DFT results

Co-Cu-Al compound CoCuAl4 (R-3m) by MS0 -> ΔHf -0.26 eV/atom
strontium zirconium oxide (SrZrO3) (R3c) by GGA-PBEsol -> ΔHf -3.41 eV/atom; vs measured: SrZrO3 (Pnma): formation enthalpy = -1767.3 kJ/mol (298 K)
TiSiP2 (Pm) by r²SCAN -> ΔHf -0.61 eV/atom
Zn7S3SeTe3 (R3m) by SG4 (remark: doubtful: it includes the strain energy of another functional's geometry) -> ΔHf -0.50 eV/atom
MoWGeSi3 (Amm2) by GGA-PBEsol -> ΔHf -0.41 eV/atom
WVSe3Te (P3m1) by LDA -> ΔHf -0.54 eV/atom
yttrium nickel germanide (YNi4Ge) (Cmmm) by MACE-MPA-0 (machine-learned potential) -> ΔHf -0.50 eV/atom
copper silicide (Cu2Si) (Immm) by r²SCAN -> ΔHf 0.03 eV/atom
Sn4Cs4BrCl11 (Pm) by HSE -> ΔHf -1.49 eV/atom
Cu2MgGeTe4 (I-42m) by r²SCAN -> ΔHf -0.34 eV/atom
Cu2B2STe2Se (C2) by r²SCAN -> ΔHf -0.06 eV/atom
Ga5As2Sb3 (R-3m) by r²SCAN -> ΔHf 0.02 eV/atom
Ag2SiTeO6 (R3) by r2SCAN+rVV10 -> ΔHf -1.37 eV/atom
SbNTe (P21/c) by rVV10 -> ΔHf 0.05 eV/atom
Fe-Ga compound Fe4Ga3 (I4/mmm) by GGA-PBEsol -> ΔHf -0.10 eV/atom
AgRbCs4O2Te (P4/mmm) by AM05 (remark: doubtful: it includes the strain energy of another functional's geometry) -> ΔHf -0.94 eV/atom
Ba-Sr-Ga-Sn compound BaSrGa2Sn2 (P4mm) by HSE -> ΔHf -0.41 eV/atom
barium strontium scandium sulfide (BaSrSc2S6) (Cm) by r²SCAN -> ΔHf -2.03 eV/atom
Ta-Mo-W compound TaMoW3 (I4mm) by r2SCAN+rVV10 -> ΔHf -0.08 eV/atom
ScRhZn2Cd2 (Imm2) by SCAN (remark: doubtful: it includes the strain energy of another functional's geometry) -> ΔHf -0.31 eV/atom
Mg3Cd2ZnS6 (P3m1) by r²SCAN -> ΔHf -1.26 eV/atom
lanthanum ruthenium gallium carbide (LaRu2Ga2C) (P4/mmm) by GGA-PBEsol -> ΔHf -0.45 eV/atom
HfTiNbPd (P4mm) by GGA-PBEsol -> ΔHf -0.35 eV/atom
Mg-Ag compound MgAg2 (C2/c) by PET-MAD-S 1.6 (machine-learned potential) -> ΔHf -0.14 eV/atom